Calculated properties

Calculations on a (11-20)-oriented trigonal Cd2MgS2Te surface (P3m1, #156) (4.2 Å thick film) with HISS+SOC yield an electron affinity (EA) of 3.12 eV.
With r²SCAN+D3(BJ), we obtain for a two-dimensional crystal of rhombohedral NbS2H (R3m, #160) (3 ML) (remark: doubtful) an electron affinity (EA) of 4.37 eV.
With LDA, we obtain for the (001) surface of InGa2AlO6 (C2/c) (5.2 Å film) an electron affinity (EA) of 5.63 eV.
Calculations on a two-dimensional crystal of monoclinic InBiTe3 (P21/m, #11) (2 ML) with r²SCAN-L yield an electron affinity (EA) of 4.54 eV.
With vdW-DF, we obtain for the (001) surface of BaAsF (Cmcm) (6.5 Å film) an electron affinity (EA) of 2.77 eV.
With PBEsol, we obtain for a (100)-oriented orthorhombic K5H4F surface (Immm, #71) (5.9 Å thick film) an electron affinity (EA) of 0.83 eV.
With r2SCAN, we obtain for a (010)-oriented monoclinic ordered In0.2Ga0.8As0.2Sb0.8 surface (Cm, #8) (8.6 Å thick film) an electron affinity (EA) of 3.88 eV.
Calculations on a two-dimensional crystal of WSe2 with MS2 yield an electron affinity (EA) of 3.72 eV.
Calculations on a (010)-oriented orthorhombic Pb3SeTe2 surface (Pmmn, #59) (6.4 Å thick film) with HSE12 yield an electron affinity (EA) of 3.02 eV.
With HSE06, we obtain for a (010)-oriented monoclinic BiAs3Se6 surface (P21/m, #11) (7.7 Å thick film) an electron affinity (EA) of 4.49 eV.
Calculations on a (110)-oriented orthorhombic ordered Cd0.5Zn0.5S surface (Pmc21, #26) (6.8 Å thick film) with LDA yield an electron affinity (EA) of 4.20 eV.
Calculations on a (11-20)-oriented rhombohedral Tl2YNaCl6 surface (R-3, #148) (7.5 Å thick film) with SOGGA yield an electron affinity (EA) of 2.51 eV.
With LDA+SOC, we obtain for a (111)-oriented fluorite-type UN2 surface (18.1 Å thick film) an electron affinity (EA) of 5.03 eV.
With HISS, we obtain for a (111)-oriented cubic CeCs2Cl6 surface (Fm-3m, #225) (12.2 Å thick film) an electron affinity (EA) of 4.51 eV.
Calculations on a (001)-oriented monoclinic BiAgBaS3 surface (P21/m, #11) (8.8 Å thick film) with optB88-vdW yield an electron affinity (EA) of 3.78 eV.
Calculations on the (100) surface of In3P2As (C2) (12.6 Å film) with PBEsol yield an electron affinity (EA) of 4.15 eV.
With LDA, we obtain for the (010) surface of Ga3P2As (Cc) (5.8 Å film) an electron affinity (EA) of 5.14 eV.
Calculations on a (110)-oriented orthorhombic ZnCaBaAs2 surface (Cmc21, #36) (8.4 Å thick film) with PBEsol yield an electron affinity (EA) of 1.91 eV.
With HISS, we obtain for a two-dimensional crystal of monoclinic AlCoCl6 (C2, #5) (2 ML) an electron affinity (EA) of 4.89 eV.
Calculations on a (100) film of CaAl2Te4 (about 12 Å thick (on the ordered crystal's own axes), with S for the outermost Te) with r2SCAN yield an electron affinity (EA) of 3.56 eV.
With LDA, we obtain for the (110) surface of YTaIr2Sb2 (Pmn21) (12.0 Å film) an electron affinity (EA) of 3.63 eV.
With PBEsol, we obtain for a (100)-oriented orthorhombic La2OSe2 surface (Cmc21, #36) (6.2 Å thick film) an electron affinity (EA) of 2.67 eV.
Calculations on a (11-20)-oriented rhombohedral ordered Mg0.2Cd0.8S0.6Se0.4 surface (R3m, #160) (6.3 Å thick film) with HSE06 yield an electron affinity (EA) of 3.63 eV.
With PBEsol+D3, we obtain for a (001)-oriented orthorhombic Ag2S surface (P212121, #19) (3.5 Å thick film) an electron affinity (EA) of 3.96 eV. In experiments on Ag2S (P21/c), the electron affinity is 3.66 eV.